Calculated properties

[DFT (LDA)] AsSBr (No. 2) (remark: doubtful: the cells may differ in a second way, such as a distortion that only some of them made, so their differences needn't come from the stated change): theoretical direct band gap = 1.427 eV
[DFT (LDA)] C2N2O6S2 (C2/c) (remark: doubtful): effective mass of electrons = 6.22 mₑ
[PET-OMat-S (machine-learned potential)] MgScPdNi (No. 216): volume per atom = 16 Å³ per atom
[HSE06+D3(BJ)] C14H18Br2N2Pd (P-1): theoretical electronic band gap = 3.7 eV
[DFT-r2SCAN] Ca4Au2O (No. 11): unit-cell parameter a = 6.721 Å, b-axis lattice constant = 6.958 Å, c-axis length = 8.239 Å, mass per unit volume = 5.155 g/cm^3, average nearest-neighbour interatomic distance = 2.431 Å, β (conventional cell) = 107.6 °
[DFT-r2SCAN] B5P2AsSb2 (No. 160): theoretical electronic band gap = 0.5 eV
[SevenNet-l3i5 (machine-learned potential)] Ti5Al2C3 MAX phase, +1% biaxial strain in the (11-20) plane: volume per atom = 13 Å³ per atom
[MACE-MPA-0 (machine-learned potential)] Cr2Rh2C (R-3m): volume per atom = 12 Å³ per atom
[SevenNet-0 (machine-learned potential)] Ni2Ag2In5Bi (No. 156), +3% biaxial strain in the (0001) plane: volume per atom = 22 Å³ per atom
[DFT-HSE06] Y2Pd2In (No. 127): density of states N(E) averaged over approximately EF ± 0.2 eV = 0.384 states/eV per atom
[DFT-PBEsol] akimotoite (magnesium metasilicate) (No. 148), +3% biaxial strain in the (11-20) plane, other dimensions held: strong-absorption onset (α = 10 μm⁻¹) = 6.274 eV, R(589 nm) = 8.533 %, n(589 nm) = 1.825, Im(ñ) at 589 nm = 0.000, n(193 nm) = 2.121, Im(ñ) at 193 nm = 0.169 [lab value: unstrained MgSiO3 (enstatite): refractive index 1.66 (at 589 nm, single listed value)]
[DFT-r2SCAN] zinc-blende ZnTe: theoretical electronic band gap = 1.8 eV [lab value: band gap 2.28 eV (zincblende, 300 K)]
[DFT-HSE06] Pd5Cu3 (No. 123): volume per atom = 14 Å³ per atom
[revTPSS] Sc2CuGeO5 (No. 156): theoretical electronic band gap = 0.0 eV
[DFT (LDA)] Hf5SSe4Te5 (P3m1): density of states N(E) averaged over approximately EF ± 0.4 eV = 0.256 states/eV per atom
[DFT-PBEsol] Al4N2AsSb (No. 115), on the lattice of Ga4N2AsSb: density of states N(E) averaged over approximately EF ± 0.2 eV = 0.263 states/eV per atom